Y4SiAs2Se (space group I-4m2), (100) surface, 14.3 Å film by HSE → calculated band gap E_g 0.00 eV
(10-11)-oriented trigonal CHf2N4 surface (space group P-3m1, #164), 8.5 Å slab by HISS+SOC → calculated band gap E_g 4.49 eV
orthorhombic ordered Ba0.5Sr0.5LaVO4 (space group Amm2, #38) by PBEsol+DMFT → calculated band gap E_g 0.00 eV
triclinic F2NbS2 (space group P-1, #2), freestanding sheet, thickness 1 layer by HSE06+D3 → calculated band gap E_g 2.92 eV
(100)-oriented tetragonal iridium(IV) oxide surface (space group P42/mnm, #136), 4.5 Å slab by LDA → calculated band gap E_g 0.00 eV [measured: bulk IrO2 (rutile, P42/mnm): band gap = 0 eV (metallic, no gap)]
MoPt2Cu (space group Cmmm) by r2SCAN+SOC → calculated band gap E_g 0.00 eV
tetragonal MgMnNNi2 (space group P4/mmm, #123) by HSE → calculated band gap E_g 0.00 eV
orthorhombic dibismuth triselenide (space group Pnma, #62) by r²SCAN → calculated band gap E_g 1.27 eV [measured: Bi2Se3 (rhombohedral, R-3m): band gap = 0.3 eV (single crystal)]
AgGaS2 (space group P3m1) by HSE → calculated band gap E_g 1.84 eV [measured: AgGaS2 (phase not stated): band gap = 2.7 eV (direct)]
(100)-oriented tetragonal Al2PtSiSr surface (space group I4mm, #107), 12.6 Å slab by HSE → calculated band gap E_g 0.00 eV
(101)-oriented tetragonal Ni8Ru surface (space group I4/mmm, #139), 12.7 Å slab by HSE → calculated band gap E_g 0.00 eV
(10-10)-oriented rhombohedral BaRh2Zn surface (space group R-3m, #166), 7.7 Å slab by HSE → calculated band gap E_g 0.00 eV